Computed values

crystal & space group & functional & remark & result \\
\hline
GaAl3BSb5 & R3m & PET-MAD-S 1.6 (machine-learned potential) & without LO-TO splitting & maximum zone-center phonon frequency (no LO-TO splitting) 525 1/cm \\
Pt$_3$Au$_3$NiSn & Amm2 & SevenNet-l3i5 (machine-learned potential) & - & Hill-averaged shear modulus G$_H$ 31.84 GPa; Young's modulus E in the Hill approximation 89.77 GPa; Poisson's ratio (Voigt–Reuss–Hill average) 0.410; aggregate compressional wave velocity V$_P$ 3.522 km s⁻¹; aggregate shear-wave velocity V$_S$ 1.377 km s⁻¹; elastic Debye temperature θ$_D$ 181.7 K \\